Relaxed structures from a DFT study of interstitial Hf in Al3Hf (I4/mmm)

They can include metastable forms and reference structures, such as a clean host or a free molecule. Learned potentials proposed many of the starting structures, and made any amorphous part.

A periodic cell (Al192Hf65), relaxed in r2SCAN:
257
Lattice="0 0 17.7123 0 15.6879 8.8561 -15.6879 0 -8.8561" pbc="T T T"
Al -15.682 0.006 -4.428
Al -7.851 0.006 -4.428
Hf -13.693 1.995 -4.441
Al -15.682 7.837 -4.428
Hf -11.766 3.922 -3.381
Al -7.783 1.908 -2.196
Al -13.78 7.905 -2.196
Al -11.766 1.701 -2.031
Al -13.987 3.922 -2.031
Al -9.546 3.922 -2.031
Al -11.766 6.143 -2.031
Hf -11.766 3.922 -0.073
Al -5.866 1.946 0.006
Al -1.974 1.947 -0.016
Hf -7.799 3.922 0.04
Hf -3.919 3.922 0.001
Hf -11.766 7.889 0.04
Al -13.742 9.822 0.006
Hf -11.766 11.769 0.001
Al -13.741 13.714 -0.017
Al -13.745 1.943 0.117
Al -9.788 1.943 0.117
Al -13.745 5.9 0.117
Al -9.788 5.9 0.117
Al -0.054 1.906 2.195
Al -11.766 1.954 2.23
Al -7.829 1.953 2.229
Al -3.919 1.955 2.213
Al -13.734 3.922 2.23
Al -9.798 3.922 2.23
Al -5.866 3.922 2.222
Al -1.965 3.922 2.209
Al -11.766 5.89 2.23
Al -7.829 5.891 2.229
Al -3.919 5.889 2.213
Al -13.735 7.859 2.229
Al -9.797 7.859 2.229
Al -5.876 7.851 2.217
Al -11.766 9.822 2.222
Al -7.837 9.812 2.217
Al -13.733 11.768 2.213
Al -9.799 11.768 2.213
Al -11.766 13.723 2.208
Al -13.782 15.633 2.195
Al -7.843 -0.001 4.43
Hf -13.726 1.962 4.429
Hf -9.806 1.962 4.429
Hf -5.878 1.956 4.427
Hf -1.971 1.956 4.429
Al -11.766 3.922 4.445
Al -7.839 3.922 4.431
Al -3.924 3.922 4.426
Al -0.03 3.922 4.425
Hf -13.726 5.881 4.429
Hf -9.806 5.881 4.429
Hf -5.878 5.887 4.427
Hf -1.971 5.888 4.429
Al -11.766 7.849 4.431
Al -7.843 7.845 4.429
Al -3.924 7.85 4.427
Hf -13.732 9.81 4.427
Hf -9.801 9.81 4.427
Hf -5.882 9.805 4.427
Hf -1.961 9.805 4.428
Al -11.766 11.764 4.426
Al -7.838 11.764 4.427
Hf -13.732 13.717 4.429
Hf -9.8 13.717 4.429
Hf -5.883 13.726 4.428
Al -11.766 15.658 4.425
Al -11.766 1.958 6.636
Al -7.834 1.952 6.627
Al -3.924 1.954 6.643
Al -13.73 3.922 6.636
Al -9.803 3.922 6.636
Al -5.87 3.922 6.63
Al -1.976 3.922 6.645
Al -11.766 5.885 6.636
Al -7.834 5.891 6.627
Al -3.924 5.89 6.643
Al -5.878 7.85 6.638
Al -13.736 7.854 6.627
Al -9.797 7.854 6.627
Al -1.98 7.861 6.642
Al -11.766 9.817 6.63
Al -7.838 9.81 6.638
Al -3.925 9.811 6.638
Al -0.018 9.823 6.642
Al -13.734 11.764 6.643
Al -9.798 11.764 6.643
Al -5.877 11.763 6.638
Al -1.968 11.769 6.638
Al -11.766 13.712 6.645
Al -7.827 13.708 6.642
Al -3.919 13.72 6.638
Al -5.865 15.67 6.642
Al -0.061 1.908 6.66
Al -0.061 5.936 6.66
Al -13.78 15.627 6.66
Al -9.752 15.627 6.66
Al -13.743 1.945 8.775
Al -9.789 1.945 8.775
Al -5.871 1.947 8.84
Hf -7.804 3.922 8.808
Al -13.743 5.899 8.775
Al -9.789 5.899 8.775
Al -5.871 5.896 8.84
Hf -11.766 7.884 8.808
Hf -7.829 7.859 8.844
Al -13.741 9.817 8.84
Al -9.791 9.817 8.84
Hf -0.015 15.673 8.844
Al -1.979 1.946 8.862
Hf -11.766 3.922 8.929
Hf -3.926 3.922 8.857
Hf -0.046 3.922 8.896
Al -1.979 5.898 8.863
Hf -3.923 7.855 8.856
Hf -0.019 7.863 8.87
Al -5.876 9.812 8.851
Al -1.97 9.814 8.864
Hf -11.766 11.762 8.857
Hf -7.833 11.765 8.856
Hf -3.922 11.766 8.856
Hf -0.011 11.766 8.856
Al -13.742 13.709 8.862
Al -9.79 13.709 8.863
Al -5.874 13.718 8.864
Al -1.968 13.72 8.851
Hf -11.766 15.642 8.896
Hf -7.825 15.669 8.87
Hf -3.922 15.677 8.856
Al -11.766 1.643 10.942
Al -14.044 3.922 10.942
Al -9.488 3.922 10.942
Al -11.766 6.2 10.941
Al -7.79 1.906 11.051
Al -3.925 1.955 11.069
Al -0.016 1.952 11.085
Al -5.879 3.922 11.065
Al -1.978 3.922 11.079
Al -7.79 5.937 11.051
Al -3.925 5.889 11.069
Al -0.016 5.891 11.085
Al -13.782 7.898 11.051
Al -9.751 7.898 11.051
Al -5.863 7.862 11.071
Al -1.969 7.851 11.073
Al -11.766 9.809 11.065
Al -7.826 9.824 11.071
Al -3.921 9.813 11.074
Al -0.007 9.812 11.073
Al -13.733 11.763 11.069
Al -9.799 11.763 11.069
Al -5.875 11.767 11.074
Al -1.969 11.764 11.074
Al -11.766 13.71 11.079
Al -7.837 13.719 11.073
Al -3.924 13.719 11.074
Al -0.018 13.707 11.071
Al -13.735 15.672 11.085
Al -9.797 15.672 11.085
Al -5.876 15.68 11.073
Al -1.981 15.67 11.071
Al -11.766 3.922 11.828
Al -0.001 -0.001 13.286
Hf -9.839 1.995 13.271
Hf -5.873 1.956 13.285
Hf -1.966 1.956 13.283
Al -7.814 3.922 13.282
Al -3.92 3.922 13.282
Al -0.006 3.922 13.287
Hf -13.693 5.849 13.271
Hf -9.839 5.849 13.271
Hf -5.873 5.888 13.285
Hf -1.966 5.887 13.283
Al -7.851 7.837 13.285
Al -3.921 7.85 13.283
Al -0.001 7.845 13.286
Al -11.766 7.873 13.281
Hf -13.732 9.815 13.285
Hf -9.8 9.815 13.285
Hf -5.883 9.805 13.284
Hf -1.962 9.805 13.283
Al -11.766 11.768 13.282
Al -7.838 11.767 13.283
Al -3.922 11.766 13.28
Al -0.006 11.764 13.283
Hf -13.731 13.722 13.283
Hf -9.801 13.722 13.283
Hf -5.883 13.726 13.283
Hf -1.962 13.726 13.284
Al -11.766 15.682 13.287
Al -3.924 15.682 13.283
Al -3.92 1.954 15.499
Al -0.01 1.952 15.483
Al -5.868 3.922 15.502
Al -1.974 3.922 15.486
Al -7.783 5.936 15.516
Al -3.92 5.89 15.499
Al -0.01 5.891 15.483
Al -1.967 7.85 15.494
Al -9.752 7.905 15.516
Al -5.864 7.861 15.498
Al -11.766 9.82 15.502
Al -7.827 9.823 15.498
Al -3.919 9.811 15.494
Al -0.006 9.81 15.494
Al -13.734 11.768 15.499
Al -9.798 11.767 15.499
Al -5.877 11.769 15.494
Al -1.968 11.763 15.494
Al -11.766 13.714 15.486
Al -7.838 13.721 15.494
Al -3.925 13.72 15.494
Al -0.018 13.708 15.498
Al -13.736 15.678 15.483
Al -9.797 15.678 15.483
Al -5.878 15.682 15.494
Al -1.98 15.67 15.498
Hf -0.041 3.922 17.664
Al -5.866 5.898 17.719
Al -1.974 5.896 17.696
Hf -7.825 7.863 17.726
Hf -3.922 7.855 17.712
Hf -0.015 7.859 17.7
Al -9.79 9.822 17.719
Al -5.874 9.814 17.72
Al -1.968 9.812 17.707
Hf -7.833 11.766 17.712
Hf -3.922 11.766 17.712
Hf -0.011 11.765 17.712
Al -9.791 13.714 17.696
Al -5.876 13.72 17.707
Al -1.97 13.718 17.72
Hf -11.766 15.647 17.664
Hf -7.829 15.673 17.7
Hf -3.923 15.677 17.712
Hf -0.019 15.669 17.726
Al -0.054 5.937 19.907
Al -1.981 7.862 19.927
Al -3.923 9.813 19.93
Al -0.018 9.825 19.927
Al -5.875 11.764 19.93
Al -1.969 11.767 19.93
Al -7.826 13.707 19.927
Al -3.921 13.719 19.93
Al -0.007 13.719 19.929
Al -9.751 15.633 19.907
Al -5.864 15.67 19.927
Al -1.969 15.68 19.929
Al -3.922 11.766 22.136
Al -0.006 11.767 22.139
Hf -1.962 13.726 22.139
Al -3.921 15.682 22.139
Al -0.006 13.721 24.35
Al -1.967 15.682 24.35
